formula, symmetry, case, theory, remark, defect formation enthalpy ΔHf [eV]
ScAl2N3, "P-6m2, No. 187", "neutral vacancy on the N sublattice (VN) (next to 3 Al and 2 Sc), 48-atom cell, from the pure elements", DFT-r2SCAN, -, 5.1
Ir2RhPt, "P4/mmm, No. 123", "neutral Pt-on-Ir antisite defect (PtIr), 32-atom cell, from the pure elements", WC, doubtful: it includes the strain energy of another functional's geometry, -0.1